| Compound | Symmetry | System | Theory | Remark | Local magnetic moment of the Fe defect atom, positive when parallel to the cell's total moment [μB] |
|---|---|---|---|---|---|
| cubic gold | Fm-3m, cubic | substitutional iron atom | RPBE | - | 3.22 |
| NiAl | Pm-3m | Fe on Ni's site | PBEsol | it's magnetic in only some functionals | 0.00 |